Simulation summary

We ran SevenNet-0+D3(BJ) (machine-learned potential) on rhombohedral CdInAlO4 (space group R3m) (remark: without LO-TO splitting) and found that its highest optical phonon frequency at Γ is 634 cm-1.

We ran PBE+D3(BJ) on In4Se3S (space group Cm) and found that its mean interlayer spacing ⟨d⟩ is 8.224 angstrom.

We ran PBE on the (110) face of cubic MgEu (space group Pm-3m) (11.3 Å thick film) and found that its maximum site-projected spin moment is 6.684 Bohr magnetons.

We ran SevenNet-l3i5 (machine-learned potential) on orthorhombic ordered Sn0.5Ge0.5O2 (space group Cmmm) and found that its volume is 11.2 A^3/atom.

When the (11-20) face of rhombohedral ordered Mg0.25Zn0.75O (space group R-3m) (4.6 Å thick film) is calculated with r2SCAN, the WF is 4.84 eV.

When cubic Ba2TiSnO6 (space group Fm-3m) is calculated with LDA, the a is 8.049 angstrom, the ρ_calc is 6.843 g/cm3, the mean nearest-neighbour (NN) spacing is 2.148 angstrom and the mean Ba–neighbor distance (12 nearest neighbors) is 2.846 angstrom.

We ran PBEsol on monoclinic Al2Si2O7 (space group C2/c) and found that its a is 6.928 angstrom, its unit-cell parameter b is 7.682 angstrom, its lattice parameter c is 9.426 angstrom, its ρ_calc is 3.161 g/cm3, its mean nearest-neighbour (NN) spacing is 1.651 angstrom and its lattice parameter β (conventional cell) is 111.5 °. When Al2Si2O7 (metakaolinite) is measured, the density is 2.6 g/cm³ (298 K).

We ran PBEsol on the (001) face of monoclinic Ni3Sn4 (space group C2/m) (15.0 Å thick film) and found that its average DOS within approximately ±0.2 eV of the Fermi level is 0.557 states/eV per atom.

When phosphorus-site sulfur in rhombohedral ordered AlP0.5As0.5 (space group R3m) (1 of 7 replaced) is calculated with PBE, the energy of substitution is 0.51 eV.

When PdNiSi2 (space group Pmn21) is calculated with LDA, the calculated band gap is 0.00 eV.

We ran PBEsol on the neutral selenium vacancy (site 3 of 6) in a sheet of Bi3SbSe6 (20-atom cell, μ_i = μ_i(pure element)) and found that its E_form is 1.92 eV.

When a neutral Cu-on-Co antisite in CoCuAl2 (space group P4/mmm) (32-atom cell, from the pure elements) is calculated with LDA (remark: doubtful: it includes the strain energy of another functional's geometry), the E_form is 0.69 eV.

We ran PBE0@PBE on a two-dimensional structure of monoclinic ordered SnS0.5Se1.5 (space group P21/m) (2 monolayers) and found that its ionization potential (IP) is 6.87 eV.

We ran r2SCAN on the neutral silicon vacancy in monoclinic LaPt3Si (space group Pm) (30-atom simulation cell) and found that its average DOS within approximately ±0.4 eV of the Fermi level is 0.376 states/eV per atom.

When the (100) surface of monoclinic InGaO3 (space group C2/m) (6.5 Å film) is calculated with HSE06@PBE, the CBM depth below vacuum is 4.68 eV.

When tetragonal ordered Mg0.5Cd0.5GeAs2 (space group I-4) is calculated with SevenNet-0+D3(BJ) (machine-learned potential), the volume is 24.9 A^3/atom.

When the (110) face of coloradoite (HgTe) (14.0 Å thick film) is calculated with PBEsol, the mean nearest-neighbour (NN) spacing is 2.770 angstrom, the height difference between the highest and lowest nuclei in the film is 11.96 angstrom and the closest atom–atom distance is 2.754 angstrom.

When platinum-site silver (site 3 of 4) in monoclinic ordered PtSi0.25Ge0.75 (space group Pm) (12.5% Ag-doped) is calculated with PBEsol, the average DOS within approximately ±0.4 eV of the Fermi level is 0.291 states/eV per atom.

When the (100) face of monoclinic TaMnSi4 (space group C2/m) (15.6 Å thick film) is calculated with PBE, the total magnetic moment per atom is 0.18 μB per atom.

When the (110) face of orthorhombic ordered Zr0.5Ti0.5GeSi (space group F222) (4.3 Å thick film) is calculated with PBEsol, the mean nearest-neighbour (NN) spacing is 2.543 angstrom, the height difference between the highest and lowest nuclei in the film is 2.868 angstrom and the closest atom–atom distance is 2.472 angstrom.

We ran PBEsol on the (001) face of cubic KF (space group Fm-3m) (13.6 Å thick film) (remark: doubtful: it includes the strain energy of another functional's geometry) and found that its surface energy γ is 0.21 J m⁻².

When the (10-10) surface of wurtzite AlP (space group P63mc) (6.7 Å film) is calculated with vdW-DF-cx, the CBM depth below vacuum is 4.03 eV.

When a thin (0001)-oriented layer of Pb (thickness ≈ 15 Å, Sn substituted for the outermost Pb) is calculated with PBE (remark: doubtful), the thickness excluding van der Waals radii is 11.38 angstrom.

When orthorhombic W3Si2Ge4 (space group Fmm2) is calculated with PBE, the volume is 14.8 A^3/atom.